InGaZnO4 in the amorphous state, O atom (bonded to 1 In, 1 Ga and 2 Zn; 2.43 Å from the defect) at interstitial H (charge -1; as H on metal; nearest metals Zn at 1.7 Å, In at 1.9 Å, Zn at 2.6 Å, Zn at 3.4 Å and Ga at 3.4 Å); r²SCAN (remark: such values missed their lab check; a learned potential made the glass; usually not the lowest form at this charge); ¹⁷O C_Q: -1.99 MHz; quadrupole asymmetry parameter η: 0.77
Ru(0001) (clean surface), reaction Ru(PhEt)(Et-chd) → Ru(PhEt)* + Et-chd* (Ru(PhEt)(Et-chd) = (1-ethyl-1,4-cyclohexadiene)(ethylbenzene)ruthenium) at a full inhibitor layer of pyridine (bound by pyridine → pyridine*; 2.5 per nm²), 1.57 nm² supercell; optB88-vdW//r²SCAN+rVV10 (remark: not checked against measurements; from a constrained structure, not a true saddle; its electronic state is in doubt; the inhibitors move aside, over an unknown barrier); transition-state level, with the zero of energy at the separated reactants: 3.52 eV; transition-state energy relative to the adsorbed state: 4.73 eV; TS energy on the inhibited surface relative to that on the uninhibited surface, each at its best site: 5.34 eV
rhombohedral AlF3, ruthenium in an interstitial position; DD-RSH-CAM (remark: a lower state may be missing; less sure for a partly filled d or f shell; an unsure finite-size correction; the carriers may be the host's own; a charge may not be stable; the host's gap may be too wide; the guest may have taken a host atom's site; this method missed its lab check); (5+/4+) transition level above the valence band: 0.96 eV; (5+/4+) transition level below the conduction band: 14.56 eV
tungstenite (WS2) (space group P63/mmc, #194), ruthenium in an interstitial position; DD-RSH-CAM; nearest-neighbour distance dNN of Ru (neighbour: S), charge +2: 2.39 Å; nearest-neighbour distance dNN of Ru (neighbour: S), charge +1: 2.24 Å; nearest-neighbour distance dNN of Ru (neighbour: S), charge 0: 2.21 Å; nearest-neighbour distance dNN of Ru (neighbour: S), charge -1: 2.18 Å; nearest-neighbour distance dNN of Ru (neighbour: S), charge -2: 2.17 Å
OH⁻-induced rupture of the Si–Si bond in the model SiGe cluster SiH2(OH)-Si(GeH3)3 in water, 3 extra explicit H2O, [etchant] = 1 M, associative pathway; ωB97M-V/SMD//B3LYP-D4 (remark: this method missed its lab check); electronic energy of the pre-reaction complex with respect to the separated reactants: -82.6 kJ/mol; electronic energy of TS1 (Si–O bond formation) relative to the isolated reactants: -37.1 kJ/mol; ΔEel (separated reactants → INT1 adduct): -74.7 kJ/mol; ΔEel(TS2, Si–Si cleavage) vs. separated reactants: -75.1 kJ/mol; electronic energy of the bond-cleaved second intermediate (new substituent at the center) measured from the reactants at infinite separation: -114.1 kJ/mol; electronic energy change from the separated reactants to transition state 3 (hydrogen transfer): -80.4 kJ/mol
RuAl(110) (clean surface), C atom (in C4H4S; bonded to H and 2 C, and to Al and Ru of the surface) of reacted thiophene (rearranged), adsorbate coverage of 1.00 per nm²; PBEsol ΔSCF on r²SCAN+rVV10 geometries (remark: not checked against measurements; other products may be lower); core-level C 1s binding-energy shift (relative to C bonded to H and 2 C in gaseous thiophene, after adding the adsorbate-free surface's work function): -1.04 eV
a free-standing (100) film of 6 cation layers cut from polar orthorhombic (Pca21) Hf0.5Zr0.5O2, polar axis c, Hf and Zr in alternate planes, 1×2 cell, bare, doped with 2 La for Hf and 1 O vacancy per 51 Å² cell, dopants in the second cation layer at the face with the lower vacuum level before doping; r²SCAN+rVV10 (remark: not checked against measurements); average effective coordination number of La: 6.2; average nearest-neighbor bond length of La: 2.406 Å; average Bader effective charge of La: 2.12 e; min. La–La pair distance: 3.52 Å; shortest La–vacancy distance d(La–V_O): 1.97 Å; average change in bond vectors far from the dopants: 0.02 Å
splitting of the Si–Si bond of the Si model cluster SiH2(SiH3)-SiH3 by HF acting with HCl under aqueous conditions, reactants plus 3 explicit H2O, preformed etchant complex conc. 1 M, direct non-adduct route; ωB97M-V/C-PCM//B3LYP-D4 (remark: this method missed its lab check); free energy of activation (ΔG‡) measured from the separate reactants for Si-Si bond rupture accompanied by Si-F bond formation and 3 hydrogen transfers at 25 °C: 145.7 kJ/mol; free energy of the product complex with respect to the isolated reactants at 25 °C: -52.3 kJ/mol
the gas-phase ion-pair formation e⁻ + SiH3(OH) → SiH2(OH)⁺ + H⁻ + e⁻; PBE0-D3(BJ)//ωB97X-D3(BJ) (remark: not checked against measurements); thermodynamic threshold (T = 0 K): 10.55 eV
displacement of 2 H2O from [Hf(OH)2(H2O)6]²⁺(aq) by NH2OH(aq) to form [Hf(NH2O)(OH)(H2O)5]²⁺(aq), ligand, in any protonation state: hydroxylamine; ωB97M-V/C-PCM//B3LYP-D4 with no outer waters (remark: not checked against measurements, and ωB97M-V/SMD's mean absolute error on binding constants is 8.1 log units); base-10 logarithm of the equilibrium constant at 25 °C: 5.7
Al (space group Fm-3m), Mn-Mn pair (Mn on Al's site), 108-site supercell, 4.87 Å apart, on lattice sites 4.88 Å apart, sharing 2 host neighbours, antiparallel moments; r²SCAN (remark: this method missed its lab check on indium's pairs in Cu and Ag; may not be converged with the k-mesh); binding energy (positive for attraction): 0.051 eV
Mo(110) (clean surface), reaction MoO2Cl2 → MoO2Cl* + Cl* at a full inhibitor layer of hexamethyldisilazane (bound by SiMe3(NHSiMe3) → SiC3H10N* + SiC3H9*; 1.3 per nm²), at a gas pressure of 10 Pa, in a 1.54 nm² simulation cell; transition-state theory on r²SCAN+rVV10 (remark: not checked against measurements; an unconfirmed saddle; the inhibitors move aside, over an unknown barrier; with estimated vibrations); lg(k_rev/s⁻¹), T = 400 °C: 10.5; lg of the reactive collision probability at the surface at 400 °C: 0.0
the intermediate in the aqueous oxidation of the Si-Ge bond of SiH(GeH3)(SiH3)-GeH3 (a cluster model of SiGe) by HO2⁻, 3 further explicit waters, etchant at 1 mol/L, multistep oxidation; at this point: adduct; ωB97M-V/SMD//B3LYP-D4; Wiberg bond index of the Si–Ge bond to the leaving group: 0.92; IAO partial charge of the central Si: 0.44 e; IAO charge on the leaving Ge: 0.17 e; Wiberg index of the Si–O bond just formed: 0.38
O interstitial inside the layer of free-standing monolayer 2H-MoSe2; HSE06 (remark: not checked against measurements); binding energy of the free neutral atom to the sheet (positive if bound): 2.07 eV
adsorbate-free Cu(100) surface, ordered monolayer of the phosphonic acid C12H27O3P (R-PO(OH)2 → RPO3* + H2, R = dodecyl), packing density 5.26 molecules/nm², 2 per supercell; r²SCAN+rVV10 on rev-vdW-DF2 geometries (remark: this kind of calculation missed its lab check; such changes were mostly too negative); work function change upon coating: 0.45 eV
clean (100)-oriented TiN surface, reaction HfCl4 → HfCl3* + Cl* at a full inhibitor layer of aniline (bound by aniline → C6H6N* + ½ H2; 4.5 per nm²), less one molecule per cell,, 1.78 nm² supercell; rev-vdW-DF2//r²SCAN+rVV10 (remark: not checked against measurements; from a constrained structure, not a true saddle; the top may be a constrained point on the way into the layer); transition-state level, with the zero of energy at the separated reactants: -0.03 eV; TS energy on the inhibited surface relative to that on the uninhibited surface, each at its best site: 1.64 eV
a-In–Ga–Zn–O with cation ratio In:Ga:Zn = 2:1:1, Ga atom (bonded to 4 O; 3.69 Å from the defect) at interstitial H (charge -1; as H on metal; nearest metals Ga at 1.7 Å, Ga at 1.7 Å, Ga at 2.8 Å, Ga at 3.1 Å and Zn at 3.3 Å); r²SCAN (remark: not checked against measurements; a learned potential made the glass; usually not the lowest form at this charge; without the cell's charged background, about 0.2 eV higher per unit of positive charge; with the core hole its sign may differ); initial-state ΔBE(Ga 1s) vs. the Ga mean in the defect-free film: 0.05 eV; Ga 1s binding energy shift in the initial-state approximation, relative to the same atom without the defect: 0.15 eV
gaseous HfCp(NMe2)3⁺, doublet, cation of: (cyclopentadienyl)tris(dimethylamido)hafnium; ωB97X-D3(BJ); N-Hf-N bond angle (min.): 102 degrees; largest N–Hf–N bond angle: 110 degrees
gas-phase dissociative electron attachment e⁻ + SnHMe2 → SnHMe⁻ + CH3; CCSD(T)//ωB97X-D3(BJ) (remark: not checked against measurements); thermodynamic threshold (T = 0 K): 0.73 eV
I-loss step ScI3* → ScI2* + I* on the ScSi(010) slab (Sc/Si-terminated, bulk cell edges c < a < b); RPBE//rev-vdW-DF2 (remark: this method puts whole depositions too far uphill; the program warned about an electronic state); reaction energy at infinite separation of the adsorbed species: 0.24 eV
gas-phase reaction Al(CH3CH(CH2)CH3)2(EtCp) → AlH(CH3CH(CH2)CH3)(EtCp) + CH3C(CH2)CH3; r²SCAN-D4//PBE0-D3(BJ) (remark: the same calculation in ωB97M-V missed its lab check on main-group barriers); single-step activation enthalpy at 298 K: 118.1 kJ/mol
diamond cubic Si, defect pair of substitutional arsenic and nitrogen in an interstitial position, charge 0, atom: As with 4 Si at 2.38 to 2.76 Å, part of the defect; r²SCAN ΔSCF (remark: such values missed their lab check; one k-point can split like atoms by about 0.3 eV); As 3d XPS chemical shift vs. As on the Si site (q = +1): -1.05 eV; As 3d initial-state CLS vs. As_Si (q = +1): -1.03 eV; As 3d XPS shift due to final-state effects (referenced to arsenic substituting for silicon in the +1 charge state): -0.02 eV
freestanding (001)-oriented tetragonal HfO2 (P42/nmc) thin film with a thickness of 6 cation layers, indices for (a, b, c) = (3.6, 3.6, 5.2) Å, 2 HF(ads) per 25 Å² on each side; PBEsol on r²SCAN+rVV10 geometries (remark: not checked against measurements; it may have no barrier to the lower form; only metastable); surface formation energy (mean of both faces, relative to the crystal and free HF at 0 K): -0.54 J/m^2; energy with respect to the bulk monoclinic (P21/c) phase and isolated HF at 0 K: -8.6 meV per cation; adsorption energy per HF relative to the bare film (negative if favorable): -1.576 eV
adsorbate-free W(100), one impact of a neutral 15 eV He atom, incident along the normal, on a line that passes 0.90 Å from W at the top and 1.31 Å from W 1.5 Å below the top, slab at 0 K; r²SCAN molecular dynamics (remark: not checked against measurements; one trajectory, not a mean); number of target bonds broken and not re-formed: 0.00